Computed values

compound  symmetry  theory  surface energy γ [J/m^2]
(101)-oriented BeGeP<sub>2</sub> surface  I-42d, No. 122  r²SCAN  1.16